ordered AgGa0.5Al0.5O2 in C2/m, No. 12 | r2SCAN | formation energy: -1.8 eV atom⁻¹
L10 manganese aluminum | r2SCAN | formation energy: -0.3 eV atom⁻¹; vs expt.: MnAl (phase not stated): formation enthalpy -43.4 kJ/mol
HfAu2Zn in Fm-3m, No. 225 | r2SCAN | formation energy: -0.5 eV atom⁻¹
CuMg2GaSe4 in I-4 | r2SCAN | formation energy: -1.0 eV atom⁻¹
Ti2Ni3Cu3 in R32 | r2SCAN | formation energy: -0.3 eV atom⁻¹
inverse spinel magnesium gallium oxide in Imma, No. 74 | r2SCAN | formation energy: -2.4 eV atom⁻¹
distrontium nitride in R-3m, No. 166 | r²SCAN+rVV10 | formation energy: -0.7 eV atom⁻¹
MnFeB2 in Amm2 | r2SCAN | formation energy: -0.4 eV atom⁻¹